At the LDA level, SnSi₅C₆ (#156) shows a hole eff. mass (directional harmonic avg.) of 0.583 m_e.
At the r2SCAN level, B1 CaSe shows a hole eff. mass (directional harmonic avg.) of 0.430 m_e.
According to PBE, InScO₃ (#194) (remark: doubtful) has a hole eff. mass (directional harmonic avg.) of 0.713 m_e.
At the vdW-DF-cx level, HfZrSnS6 (P3m1) shows a hole eff. mass (directional harmonic avg.) of 0.675 m_e.